sapphire (aluminum(III) oxide), C_i, charge +3, spin 1/2, about C1 symmetry, nucleus: Al with 6 O at 1.75 to 2.17 Å, 2.43 Å from the atom with the most spin
functional: DD-PBE0 on HSE06 geometries
remark: a lower, rearranged state exists
²⁷Al nuclear quadrupole coupling constant (NQCC): 4.22 MHz
Voronoi spin population of the atom: 0.005 electrons

aqueous [Ru(C2H3O2)(H2O)5]²⁺, octahedral, doublet, ligand bound by 1 carboxyl O; ligand, in any protonation state: acetate
functional: B3LYP-D4/C-PCM with 12 explicit outer waters
remark: a structure keeps a stray imaginary mode
mean coordination bond length ⟨Ru–O(carboxyl)⟩: 2.035 Å
⟨r(Ru–OH2)⟩: 2.065 Å
number of solute–outer water hydrogen bonds with the solute as donor: 9
number of hydrogen bonds accepted from outer-sphere water molecules: 4

reaction between adsorbed cyclo[C(CH(CH3)2)CH(O)CHC(CH2)CHCH] and adsorbed O that yields adsorbed cyclo[C(C(CH3)2)CH(O)CHC(CH2)CHCH] and OH on Ru(0001)
functional: optB88-vdW//rev-vdW-DF2
remark: the same calculation in rev-vdW-DF2 missed its lab check
activation barrier with respect to the separately adsorbed reactants: 1.65 eV

Ni in place of one Rh atom 3.7 Å below the Rh(100) surface
functional: r2SCAN+rVV10 on rescaled rev-vdW-DF2 geometries
remark: the same calculation in rev-vdW-DF2 missed its lab check on pure metals
substitutional incorporation energy of Ni from its ferromagnetic elemental solid, with the displaced Rh placed in solid Rh: 0.32 eV